DFT results

hybrid DFT (HSE06) run on wurtzite gallium mononitride (P6₃mc, #186), complex of an In-for-Ga substitution and a Be-for-Ga substitution (InGa–BeGa), charge 0, spin 1/2, about C1 symmetry, nucleus: N with 3 Ga at 1.94 Å, with the most spin finished: principal ¹⁴N hyperfine value (smallest in size) = -5.94 MHz, principal ¹⁴N hyperfine value (middle in size) = -5.95 MHz, principal ¹⁴N hyperfine value (largest in size) = 104 MHz, core-polarization part of the isotropic ¹⁴N hyperfine coupling = -37.3 MHz
hybrid DFT (HSE06) run on wurtzite aluminium nitride (P6₃mc, #186), Sr-for-Al substitution (SrAl), charge +2, spin 3/2, about Cs symmetry, nucleus: N with 4 Al at 1.85 to 1.91 Å, 2.78 Å from the atom with the most spin, mean of 2 alike (remark: the ground state is unsure) finished: principal ¹⁴N hyperfine value (smallest in size) = 0.22 MHz, principal ¹⁴N hyperfine value (middle in size) = 0.26 MHz, principal ¹⁴N hyperfine value (largest in size) = 3.63 MHz, core-polarization part of the isotropic ¹⁴N hyperfine coupling = -1.08 MHz
hybrid DFT (HSE06) run on theta-aluminum(III) oxide, complex of a N-for-O substitution and a Ga-for-Al substitution (NO–GaAl), charge 0, spin 1/2, on the Al site with 4 O at a mean 1.77 Å and the O site with 3 Al at a mean 1.79 Å, about C1 symmetry, nucleus: N with 2 Al at 1.82 to 1.90 Å and 1 Ga at 1.85 Å, part of the defect and with the most spin finished: principal ¹⁴N hyperfine value (smallest in size) = -13.3 MHz, principal ¹⁴N hyperfine value (middle in size) = -13.9 MHz, principal ¹⁴N hyperfine value (largest in size) = 108 MHz, core-polarization part of the isotropic ¹⁴N hyperfine coupling = -40.1 MHz
hybrid DFT (HSE06) run on h-BN (P63/mmc), C on N's site next to interstitial H, at the measured lattice, charge -1, spin 1/2, about C3v symmetry, nucleus: N with 3 B at 1.44 to 1.45 Å, 5.16 Å from the atom with the most spin, mean of 3 alike (remark: this charge is never the stable one) finished: principal ¹⁴N hyperfine value (smallest in size) = 0.93 MHz, principal ¹⁴N hyperfine value (middle in size) = 0.94 MHz, principal ¹⁴N hyperfine value (largest in size) = 1.33 MHz, core-polarization part of the isotropic ¹⁴N hyperfine coupling = -0.06 MHz